Computed values

Crystal	Space group	Case	Method	Remark	Result
gaseous CrOCl4	-	name: tetrachlorooxochromium	binary-encounter-Bethe (BEB) theory on Hartree-Fock orbitals with an ωB97M-V threshold	not checked against measurements; its ionization threshold is unsure; Hartree-Fock's electronic state may differ from DFT's; spin-contaminated	⟨σ_ion v⟩ for Maxwellian electrons at kT_e = 2 eV 1.9e-16 m³/s; ⟨σ_ion v⟩ for Maxwellian electrons at kT_e = 3 eV 2e-15 m³/s; ⟨σ_ion v⟩ for Maxwellian electrons at kT_e = 5 eV 1.6e-14 m³/s; ⟨σ_ion v⟩ for Maxwellian electrons at kT_e = 10 eV 9.3e-14 m³/s
ZrO2:Y (Pca2₁, 6.25% cation-site substitution, 1.56% of O sites vacant for charge balance)	-	on a (111) polar-phase template at +2% epitaxial strain, in its own energetically favored orientation, one Zr30Y2O63 quasirandom configuration	LDA	not checked against measurements	smallest pseudocubic lattice constant 5.072 Å; length of the middle pseudocubic axis 5.093 Å; longest pseudocubic lattice parameter 5.254 Å
amorphous mixed oxide of indium, gallium and zinc in the atomic proportions 1:3:6	-	H atom (neighbours Zn at 1.58 Å (which has 3 O), Zn at 1.68 Å (4 O); nearest O at 2.51 and 2.51 Å) at an O vacancy holding two H (charge 0; as two H on metals; the missing O was bonded to 1 Ga and 3 Zn; nearest metals Ga at 1.9 Å, Zn at 2.0 Å, Zn at 2.0 Å, Zn at 2.3 Å and Ga at 3.4 Å)	HSE06 on r²SCAN geometries	such values missed their lab check, which had only other elements; a learned potential made the glass	²H quadrupolar coupling constant (C_Q) 0.071 MHz; quadrupole asymmetry parameter η 0.48
SnO2(110) (rutile, clean surface)	-	O atom (in ClMoO2; bonded to Mo) of the adsorbed product of the step MoO2Cl2 → MoO2Cl* + Cl*, adsorbed at a surface density of 0.78 × 10¹⁴ per cm²	PBEsol ΔSCF on r²SCAN+rVV10 geometries	its lab check passed, but had no case like this; the product may have lower forms; less sure, as electrons probably drifted into a level that the hole pulls down	O 1s XPS peak position on a binding-energy scale zeroed at the adsorbate-free surface's vacuum level and calibrated with one measured line 537.42 eV; O 1s binding energy shift relative to the substrate peak 0.59 eV
pristine ruthenium (0001) substrate	-	Cl atom (in Cl3Hf; bonded to Hf, and to Ru of the surface; one of 2 alike) of the adsorbed product of the step HfCl4 → HfCl3* + Cl*, adsorbed at a surface density of 0.99 × 10¹⁴ per cm²	RPBE ΔSCF on r²SCAN+rVV10 geometries	its lab check passed, but had no case like this; the product may have lower forms	Cl 2p3/2 BE (vs. EF, one-point calibration to experiment) 199.14 eV
Si(111) terminated with one H per outermost Si atom	-	etch step (*Si)3SiH + H2O2(g) → (*Si)3Si(OH) + H2O(g) (H2O2 replacing H), periodic surface cell, 1.15 nm² in area	r²SCAN+rVV10	not checked against measurements	energy change of reaction, separated reactants to products after desorption -4.24 eV
zirconium (Zr)	No. 194	substitutional Ag solute on the Zr site at the (0001) deformation fault (I2)	r²SCAN	-	dNN(Ag), site closest to fault plane 3.175 Å; dNN(Ag) far from the fault 3.144 Å; V_rel (far from the fault) -7.7 Å^3
D0a TaNi3	-	r²SCAN meta-GGA geometry, axes labelled b, c, a from longest to shortest	LAK	-	mean Fermi velocity vF 3.43 ×10⁵ m/s
Ga–Zr pair (neutral atoms, isolated)	-	lowest electronic state found, relative to the separated-atom limit	scalar-relativistic ωB97M-V	not checked against measurements	interatomic potential energy U(r) at r = 0.3 Å 7957.1 eV; interatomic potential energy U(r) at r = 0.35 Å 5361.6 eV; interatomic potential energy U(r) at r = 0.4 Å 3724.0 eV; interatomic potential energy U(r) at r = 0.45 Å 2653.7 eV; interatomic potential energy U(r) at r = 0.5 Å 1953.8 eV; interatomic potential energy U(r) at r = 0.6 Å 1070.2 eV
AbA-BaB-stacked antiparallel bilayer with WS2 on top of MoS2	-	bottom-up stacking notation, uppercase anions, strained into a commensurate 1×1 cell	rev-vdW-DF2 with spin-orbit coupling	not checked against measurements	valence band edge Ev at the zone centre relative to the vacuum above the top surface -5.621 eV; projected weight of the highest-energy valence band state on layer 1 from the bottom 42 %; projected weight of the highest-energy valence band state on layer 2 from the bottom 58 %; EC(K) − E_vac,top -4.396 eV; layer-resolved CBM weight (layer 1, numbered bottom to top) 100 %; layer-resolved CBM weight (layer 2, numbered bottom to top) 0.00 %
gaseous PH2(OEt)	-	name: ethoxyphosphine	ωB97X-D3(BJ)	-	Hirshfeld charge q(P) 0.14 e; charge from Hirshfeld population analysis on each terminal H bound to the central P -0.02 e; Hirshfeld charge on the ethoxy ligand -0.10 e
bcc Mo(110) / 15 atomic planes of O-terminated monoclinic MoO2(010) / bcc Mo(110) junction	-	stack listed bottom to top, 12:3:12 surface unit cells, maximum strain 2.8%, twist between close-packed rows of successive crystals 12° then 12°	LDA + Landauer transport	the same calculation in r2SCAN missed its lab check on sharp joins of pure metals; an idealized interface; a layer is distorted or partly rebuilt; its magnetic state is unsure	specific resistance 4.40 fΩ m²; mean probability of electron backscattering at the interface 84.5 %; area-normalized Landauer conductance 0.1920 ×10¹⁵ S/m²
180° domain wall on the (10-10) plane in wurtzite Al0.750Y0.250N	-	IDB* boundary (zigzag), random-alloy model with 216 sites, one configuration only	r²SCAN+rVV10	-	mean Al bond length inside a domain 1.922 Å; mean Y bond length inside a domain 2.255 Å; mean Al bond length at the domain wall 1.912 Å; mean Y bond length at the domain wall 2.277 Å
Al	Fm-3m	F-F pair (F off-centre on a vacant Al site), 108-site supercell, 2.27 Å apart, on lattice sites 3.99 Å apart, sharing 2 host neighbours, each F beside 3 Al	r²SCAN	-	relaxation volume change ΔV_rel on pairing 0.1 Å^3; maximum host-atom displacement 0.22 Å; net Bader charge of fluorine -1.02 e; shortest F-Al interatomic distance 1.94 Å; displacement of F from the ideal lattice site 1.50 Å
wurtzite gallium nitride	-	Li_Ga–F_i, ground-state structure at each charge state q	r²SCAN	not checked against measurements	charge-state transition level (−1/−2) referenced to the VBM 1.37 eV; pressure coefficient of ε(-1/-2) − EV 8 meV/GPa; pressure derivative of the (-1/-2) level depth below the conduction-band minimum 27 meV/GPa
bixbyite indium oxide	No. 206	point defect Co_In, charge 0, spin 2, on the In site with 6 O at a mean 2.18 Å, about S6 symmetry, nucleus: Co with 6 O at 2.06 to 2.08 Å, part of the defect and with the most spin	PBEsol on HSE06 geometries	not checked against measurements	CQ(⁵⁹Co) -157 MHz
a free-standing (100) film of 8 cation layers cut from tetragonal (P42/nmc) HfO2	-	indexed on a 3.6 × 3.6 × 5.2 Å cell, 1×2 cell, bare	one-shot HSE06 on r²SCAN+rVV10 orbitals and geometries	not checked against measurements; it may have no barrier to the lower form; only metastable; the k-mesh can miss a band edge	electron affinity (EA) from the bulk conduction band minimum, higher-vacuum-level face 1.63 eV; electron affinity from the bulk CBM at the surface with the lower vacuum level 1.16 eV
amorphous InGaZnO4 (cooled at 270 K/ps)	-	O atom (bonded to 2 In and 1 Ga; 2.80 Å from the defect) at an O vacancy holding one H (charge +1; as H on metal; the missing O was bonded to 2 In and 1 Ga; nearest metals Ga at 1.9 Å, In at 2.1 Å, In at 2.5 Å, Ga at 3.5 Å and In at 3.5 Å)	HSE06 on r²SCAN geometries	such values missed their lab check; a learned potential made the glass	C_Q (e²qQ/h) of ¹⁷O 3.04 MHz
H2Se over Ir(111) partly covered by a (2×2) O adlayer of one-quarter monolayer in fcc threefold hollows	-	non-dissociative adsorption, θ = 0.98 nm⁻²	rev-vdW-DF2	-	min. d(Se–Ir), adsorbate Se to surface Ir 2.48 Å
C impurity in the Σ19 (116)[1-10] symmetric tilt boundary of bcc molybdenum	-	interstitial, 3.27 solute atoms/nm²	r²SCAN	-	d_min(C-Mo) 2.23 Å; net atomic charge of the C solute from Bader analysis -1.57 e; dilation normal to the GB plane relative to the clean GB 0.04 Å
gas-phase reaction Al(CH3)ClF → AlF + CH3Cl	-	-	transition-state theory on PBE0-D3(BJ) with Lindemann falloff	the same calculation in ωB97M-V missed its lab check on main-group rates; a bond opens before this saddle, over an unknown barrier	log10(k_max / s⁻¹) at 300 °C in 100 Pa N2, with k_max an upper bound on the rate constant -24.7
hydrogenated amorphous silicon (a-Si:H) containing 10% hydrogen (H12Si108 supercell)	-	reaction Si-H + HF → Si-F + H2 of one molecule with one Si-H bond, at one 1.49 Å bond picked for a low transition state, with the attacked Si bonded to H at 1.49, H at 1.49, Si at 2.30 and Si at 2.30 Å, and the leaving H to Si at 1.49 Å, the 1st of 2 such	r²SCAN+rVV10	a learned potential made the glass; some cells of the glass have a lower form	zero-point vibrational energy correction for the pre-reactive complex with respect to the separated molecule and glass 0.04 eV; vibrational zero-point term in the reaction energy (starting from the free molecule and the gas-free glass, ending with the by-product as free gas) -0.13 eV
TiSi2	Cmcm	free-standing 0.9 nm thick (010) film, 6 atomic layers, both faces Si-terminated and cut 1.99 Å above the next Ti layer	RPBE on rescaled r²SCAN geometries	not checked against measurements	E − E_bulk per atom (0 K, μ of excess atoms set to that of diamond-cubic Si) 0.328 eV per atom; excess energy normalized by nominal surface area (T = 0 K, extra atoms referred to diamond-phase Si) 1.64 J m-2
half-Heusler MgCuSn	-	r²SCAN geometry	r²SCAN + Boltzmann transport with a constant mean free path	this method missed its lab check	nH(295 K) from the magnitude of the mean Hall coefficient 3.24 ×10²² cm⁻³; Hall mobility at 295 K divided by the mean free path in nm 1.80 cm²/Vs
extra In atom in H-free amorphous silicon oxycarbide with 9% C	-	charge q = +3, EF − E_VBM = Eg/2, mean of the per-cell minimum-energy sites	r²SCAN	not checked against measurements; the glass is a bond-switching model	heat of solution relative to bulk In 6.23 eV; solution energy relative to a free In atom 3.83 eV
an O vacancy with added 2 H near the interface of amorphous HfO2 on monolayer WSe2	-	2.0 Å into the amorphous HfO2 from interface 1	r²SCAN+rVV10	one site in one model; the defect moves or rebonds away from this site; includes a wider rearrangement of the stack; a lower structure may be missing; the passivant doesn't stay bonded at the defect; a nearby site is lower; a lower state of another sort isn't counted; an unsure charge correction; not checked against measurements	binding energy (positive if bound) relative to 2 separate atoms of interstitial H 5.3 Å into the amorphous HfO2 (Fermi level at the VBM of monolayer WSe2) 0.44 eV
borophosphosilicate glass with three B and two P to 14 Si (modelled as Si28B6P4O75)	-	reaction P-O + H2O → P-OH + H-O of one molecule with one P-O bond, at one 1.57 Å bond picked as typical, with the attacked P bonded to 4 O, and the leaving O to 1 P and 1 Si at an angle of 127° to the bond	r²SCAN on r²SCAN+rVV10 geometries	not checked against measurements; the glass is a bond-switching model; other bonds change too	E(pre-reaction complex) − E(empty glass) − E(free molecule) -0.22 eV
the gas-phase reaction SiMe(NMe2)3 + H2O → SiMe(NMe2)2(OH) + HNMe2	-	-	PBE0-D3(BJ)	not checked against measurements; the barrier from the reactants' complex may be much higher	Δ‡H (one step, 298 K, from separated reactants) 87.4 kJ mol⁻¹; ΔS‡ (298 K, 1 bar), one step, relative to separated reactants -170 J/(mol K)
alpha-quartz silica	-	C_O–Ga_Si, charge -1, spin 1, about C1 symmetry, nucleus: Ga with 3 O at 1.81 to 1.82 Å and 1 C at 1.89 Å, part of the defect, 1.89 Å from the atom with the most spin	PBEsol on HSE06 geometries	the isotropic part lacks core polarization	isotropic hf interaction constant a of ⁶⁹Ga -83.4 MHz; ⁶⁹Ga anisotropic hyperfine parameter b (A∥ = a + 2b) -4.38 MHz
reaction dmap* → CH3CHCH2N(CH3)CH3* + O* on Al-terminated θ-CuAl2(001)	-	dmap: 1-dimethylamino-2-propoxide	harmonic transition-state theory on optB88-vdW//rev-vdW-DF2	the same calculation in rev-vdW-DF2 missed its lab check on barriers; a structure isn't fully relaxed	log10 kf(200 °C) in s⁻¹ 4.5; log10 kf(300 °C) in s⁻¹ 6.2; log10 kf(400 °C) in s⁻¹ 7.3; log10 of the site-normalized backward rate constant in s⁻¹ at unit coverages, 300 °C -6.7
Sc–Nb pair (neutral atoms, isolated)	-	lowest electronic state found, relative to the separated-atom limit	scalar-relativistic LDA	not checked against measurements	interatomic potential energy U(r) at r = 2 Å -3.650 eV
isolated slab with 6 metal-atom layers built from bulk P42/nmc ZrO2 in the (110) orientation	-	indices for (a, b, c) = (3.6, 3.6, 5.2) Å, 3 H2O(ads) per 26 Å² on each side	r²SCAN+rVV10	not checked against measurements; some molecules are loosely bound and turn easily; sensitive to the arrangement of H	abs(E_vac(top face) − E_vac(bottom face)) 0.00 eV; ionisation energy change ΔIE from the bare film (bulk band-edge reference, two-face average) -1.91 eV